Crystal & Symmetry & System & Method & Remark & Result \\
\hline
AuCuIn & - & (001)-oriented film, approximately 14 Å thick, indexed in the ordered unit cell, with Al on the outermost In sites & r²SCAN & doubtful & density of states within about 0.2 eV of the Fermi energy 0.325 states/eV per atom \\
RhPoAt & C2/m & two-dimensional (2D) nanosheet, 1L & r2SCAN+D3(BJ) & - & E$_f$ -0.24 eV/atom \\
orthorhombic dinickel silicide & - & substitutional platinum impurity at the nickel site (site 1 of 2), 1 out of 16 & r2SCAN-L & doubtful: it includes the strain energy of another functional's geometry & substitution energy 0.14 eV \\
HfZrC (11-20) & P3m1 & 8.2 Å thick layer & SevenNet-l3i5 (machine-learned potential) & - & surface formation energy 1.97 J m⁻² \\
monazite-type lead(II) selenate (0 0 1) & - & 10.5 Å thick layer & HSE06 & - & ionization potential (IP) 8.53 eV \\
Ti$_4$ZnGeC$_2$ & P-6m2 & substitutional fluorine impurity at the carbon site, 1 out of 8 & PBEsol & - & density of states within about 0.4 eV of the Fermi energy 0.506 states/eV per atom \\
Sn$_4$GeSe$_{10}$ & C2/m & two-dimensional (2D) nanosheet, 2L & HSE03 & - & theoretical direct band gap 0.960 eV \\
Ta2Si & I4/mcm & (100) surface, 15.3 Å film & TM & doubtful: it includes the strain energy of another functional's geometry & surface formation energy 3.72 J m⁻² \\
CaRh2Ge2 & I4/mmm & - & r²SCAN & - & E$_f$ -0.87 eV/atom \\
AuCu$_3$ (1 1 0) & Pmmm & 4.3 Å thick layer & PBEsol & doubtful & density of states within about 0.2 eV of the Fermi energy 0.411 states/eV per atom \\
NbMoSe$_3$Te & P-3m1 & substitutional sulfur impurity at the selenium site (site 3 of 3), 1 out of 18 & HSE06 & doubtful: it includes the strain energy of another functional's geometry & substitution energy -0.13 eV \\
Sc$_4$RhGa$_3$ & - & (110)-oriented film, ~9 Å thick, outermost Ga replaced by In & r²SCAN & - & density of states within about 0.2 eV of the Fermi energy 0.710 states/eV per atom \\
Nb$_4$MnMo & P2/m & - & r²SCAN & - & density of states within about 0.4 eV of the Fermi energy 0.663 states/eV per atom \\
Cu3SbS4 & Pmn21 & Sn substituting for Cu (site 2 of 2), 1 in 12 & LDA & - & density of states within about 0.4 eV of the Fermi energy 0.399 states/eV per atom \\
SrPbSe$_2$ & R-3m & - & SevenNet-0 (machine-learned potential) & - & single-crystal elastic constant C44 29.37 GPa; VRH Poisson's ratio 0.287; polycrystalline longitudinal sound velocity 3.341 km s⁻¹; shear sound speed (polycrystalline) 1.826 km s⁻¹; Θ$_D$ (elastic) 193.3 K \\
K$_2$PtI$_2$Br$_2$ & Cmmm & - & PBEsol & - & E$_f$ -1.14 eV/atom \\
In$_6$PAs$_2$Sb$_3$ & Cm & neutral arsenic self-interstitial, supercell of 24 atoms & PBEsol & doubtful: it relaxed to a cell whose proportions differ from the given one's by over 8% & theoretical energy of the lowest unoccupied state relative to the highest occupied state 0.000 eV \\
Mn$_2$HfWO$_8$ & Cmmm & - & r2SCAN+rVV10 & not the ground state; doubtful & electron effective mass 1.58 m0 \\
NbMo2CrN4 & P3m1 & - & HSE06 & - & density of states within about 0.4 eV of the Fermi energy 0.381 states/eV per atom \\
Y$_2$Ni$_3$ (1 1 0) & Cmce & 6.6 Å thick layer & LDA & - & theoretical E$_{gap}$ 0.00 eV \\
Ir$_2$Ni$_3$Cu$_3$Al$_8$ & P4mm & neutral copper vacancy (next to 8 Al, 5 Cu and 1 Ni), 32-atom supercell, elemental reference states & BLYP & doubtful: it includes the strain energy of another functional's geometry & defect formation enthalpy ΔH$_f$ -0.10 eV \\
MgAuAg$_3$ & Cmcm & - & r2SCAN+SOC & - & density of states within about 0.2 eV of the Fermi energy 0.287 states/eV per atom \\
Ag2HgGeS2Te2 & Fmm2 & (110) surface, 12.0 Å film & HSE06 & doubtful: it includes the strain energy of another functional's geometry & surface formation energy 0.18 J m⁻² \\
RhPtPd$_4$ (0 0 1) & C2/m & 12.6 Å thick layer & r2SCAN+SOC & - & vacuum work function 4.88 eV \\
In$_6$PAs$_4$Sb & P3m1 & - & PBE0 & - & theoretical widest gap in the density of states around E$_F$ 0.309 eV; theoretical energy of the lowest unoccupied state relative to the highest occupied state 0.309 eV \\
Ta2Zn3Al3 & Pmmm & neutral Al-on-Ta antisite, 32-atom cell, from the pure elements & HSE06 & doubtful: it includes the strain energy of another functional's geometry & defect formation enthalpy ΔH$_f$ 1.72 eV \\
Fe$_2$CuAl$_3$ & - & (110)-oriented film, ~8 Å thick & PBEsol & - & density of states within about 0.2 eV of the Fermi energy 0.801 states/eV per atom; spin polarisation near the Fermi level -30.68 %; maximum local spin moment 1.910 μB \\
Cd$_2$Si$_2$SbAs$_3$ & C2 & - & r²SCAN & - & theoretical E$_{gap}$ 0.74 eV \\
orthorhombic Zn3SSeTe(100) & Imm2, No. 44 & 10.1 Å film & r2SCAN+D3(BJ) & - & surface formation energy 0.52 J m⁻² \\
Rb$_3$RhF$_6$ & P-3m1 & - & PBEsol & - & bulk modulus K 13 GPa \\
Hf2TiGe2 & P4/mbm & - & PBEsol & - & single-crystal elastic constant C33 224.9 GPa; single-crystal elastic constant C44 120.4 GPa; VRH Poisson's ratio 0.232; polycrystalline longitudinal sound velocity 5.109 km s⁻¹; shear sound speed (polycrystalline) 3.019 km s⁻¹; Θ$_D$ (elastic) 383.3 K \\
Ti4Rh2Pt2CuAg3Al4 & I-42m & - & PBEsol & - & E$_f$ -0.58 eV/atom \\